Simulation summary

Li2Cd3SiAs4 [I-42m]; r²SCAN with independent particles and r²SCAN's gap, where absorption reaches 1 per μm; E(α = 1 μm⁻¹) 0.88 eV
LiBaYTe3 [Cmcm], gap: HSE06, wavelength: 589, thickness: 500; r²SCAN with independent particles and HSE06's gap, where absorption reaches 1 per μm (remark: by direct transitions alone, 0.63 eV above the indirect gap); E(α = 1 μm⁻¹) 2.23 eV
RhVO4 [I4_1md], gap: own, wavelength: 589, thickness: 500; r²SCAN with independent particles and r²SCAN's gap, where absorption reaches 1 per μm (remark: by direct transitions alone, 0.50 eV above the indirect gap); E(α = 1 μm⁻¹) 0.87 eV
Ba3Zn2As2O2 [R-3m]; r²SCAN with independent particles and r²SCAN's gap, where absorption reaches 1 per μm (remark: by direct transitions alone, 0.98 eV above the indirect gap); E(α = 1 μm⁻¹) 1.46 eV
RbBr2F [P4/mmm]; r²SCAN with independent particles and HSE06's gap, where absorption reaches 1 per μm (remark: by direct transitions alone, 1.17 eV above the indirect gap); E(α = 1 μm⁻¹) 3.98 eV
LuCdCCl [P-3m1]; r²SCAN+D4 with independent particles and r²SCAN+D4's gap, where absorption reaches 1 per μm; E(α = 1 μm⁻¹) 1.82 eV
Rb6W2MoO12 [C2/m], gap: HSE06, wavelength: 500, thickness: 500; r²SCAN with independent particles and HSE06's gap, where absorption reaches 1 per μm (remark: by direct transitions alone, 0.08 eV above the indirect gap); E(α = 1 μm⁻¹) 6.23 eV
CaAl2P2 [R-3m]; r²SCAN with independent particles and HSE06's gap, where absorption reaches 1 per μm (remark: by direct transitions alone, 1.57 eV above the indirect gap); E(α = 1 μm⁻¹) 2.38 eV